First-principles data

Task: estimate the PBE result for rhombohedral Al$_6$C$_3$N$_2$ (R-3m).
Answer: theoretical band gap 0.00 eV

Task: estimate the HSEsol result for LaGaN2 (I-42d).
Answer: theoretical band gap 2.92 eV